## 3C-SiC, vacancy-assisted diffusion of substitutional N on C sites, q = +1
RPA+ on r2SCAN's orbitals results
remark: this method missed its lab check
E_mig for diffusion in three dimensions: 4.04 eV